First-principles data

Compound; Space group; Case; Theory; Remark; Result; lab value
Al2TeS4; No. 12; applied [010]–[100] shear of +3%; HSE06+D3; -; calculated electronic band gap 2.48 eV; -
Ti6MoCu; No. 47; -; r2SCAN+SOC; -; D(E) averaged from about 0.2 eV below to about 0.2 eV above E_F 1.242 states/eV per atom; -
CaBi2O6; No. 162; -; PET-MAD-S 1.6+D3(BJ) (machine-learned potential); -; volume 14.6 A^3/atom; -
Mn3CoGa4; P4/mmm; -; r2SCAN; -; "D(E) averaged from about 0.2 eV below to about 0.2 eV above E_F 0.420 states/eV per atom; degree of spin polarisation around E_F -15.01 %; largest single-site spin moment (m_max) 2.966 μB"; -
Co3Ni5Sn4; No. 156; -; SevenNet-l3i5 (machine-learned potential); without LO-TO splitting; highest optical phonon frequency at Γ 238 1/cm; -
CuAgAl2Te4; P1; -; LDA; -; volume 28.2 A^3/atom; -
CuHf; No. 221; -; r2SCAN; -; "D(E) averaged from about 0.2 eV below to about 0.2 eV above E_F 1.531 states/eV per atom; average Fermi velocity 2.509 10⁵ m/s"; -
Ag3InGa2Se6; I-4; -; HSE06; -; volume 26.2 A^3/atom; -
BaTiO3; No. 38; applied [001]–[010] shear of +1.8%; HSE06; -; "calculated minimum vertical band gap 4.308 eV; E_strain 0.181 meV/atom; shear stress component 0.236 GPa"; unstrained BaTiO3 (P4mm): smallest direct gap 3.05 eV (298 K, optical absorption)
rhombohedral ScCuO2; -; (0001) in-plane biaxial strain of +1.5%; PBEsol; doubtful; hole conductivity effective mass (directional harmonic mean) 0.929 m₀; -
PbSnTe2; P4/mmm; -; revTPSS; doubtful: the gap is so narrow that the bands may be crossed or inverted; calculated minimum vertical band gap 0.074 eV; -
Hg3ZnS2Te2; No. 156; (0001) in-plane biaxial strain of -1.2%; LDA; -; "E_strain 2.657 meV/atom; average in-plane stress (tensile positive) -1.153 GPa"; -
TaMnRu6; P4/mmm; -; MACE-MPA-0 (machine-learned potential); -; formation energy per atom -0.02 eV per atom; -
Sn4Pb2STe5; No. 156; -; MACE-MPA-0 (machine-learned potential); -; volume 32.5 A^3/atom; -
Pb2Cd2S3Te; No. 38; -; HSE06; -; calculated minimum vertical band gap 1.698 eV; -
KLiAgF6; No. 163; -; LDA; doubtful: the average over energy may be far from the value at the Fermi level itself, and can even change the other way; D(E) averaged from about 0.4 eV below to about 0.4 eV above E_F 0.606 states/eV per atom; -
RuN4; No. 2; -; r2SCAN+D3(BJ); -; volume 8.4 A^3/atom; -
Pt6Zn3Al2Ga; No. 65; -; PBEsol; -; Θ_D (elastic) 310.8 K; -
SnC2O4; No. 15; (001) in-plane biaxial strain of -0.5%; vdW-DF-cx; doubtful; electron effective mass 3.75 m₀; -
TiTa3Nb2Ru6; No. 99; -; r2SCAN; -; "lattice parameter a 3.069 Å; unit cell dimension c 19.86 Å; crystal density 12.27 g/cc; nearest-neighbor distance averaged over all atoms 2.687 Å"; -
Sc3SbSTe5; No. 160; -; r2SCAN+D3(BJ); -; "crystal density 5.287 g/cc; nearest-neighbor distance averaged over all atoms 2.831 Å; lattice parameter a 4.100 Å; unit cell dimension c 59.96 Å"; -
Ba2Pd3Bi3; Immm; -; PBEsol; -; formation energy per atom -0.65 eV per atom; -
TaCoNi2; No. 38; -; r2SCAN; -; volume 11.9 A^3/atom; -
PdCuAuIn; No. 47; 1.5 GPa; PBEsol; -; volume 15.5 A^3/atom; -
MgZn3Se4; No. 8; Cm configuration, 46% heteroatomic pairs; BLYP+U+D4; -; ΔE relative to the Cm ordered structure (42% unlike pairs) -0.367 meV/atom; -
Cd3Be5S4Se4; No. 156; 4 GPa; r2SCAN+D4; -; volume 18.4 A^3/atom; -
C2Cl16Si6; No. 2; 3 GPa; r2SCAN+D3(BJ)-ATM; -; calculated minimum vertical band gap 4.947 eV; -
LaRuN2; P3121; -; rSCAN; -; D(E) averaged from about 0.4 eV below to about 0.4 eV above E_F 0.591 states/eV per atom; -
RbMnCl3; No. 127; ++− spin pattern; HSE06; -; calculated electronic band gap 3.87 eV; -
ZrW2AlC2; No. 194; -; LAK; -; D(E) averaged from about 0.4 eV below to about 0.4 eV above E_F 0.436 states/eV per atom; -
Nb4RuCo4Ni; No. 123; -; PET-OMat-S (machine-learned potential); -; volume 14.2 A^3/atom; -
KYbSe2; No. 194; -; HSE06; 4f levels left out; calculated minimum vertical band gap 3.722 eV; -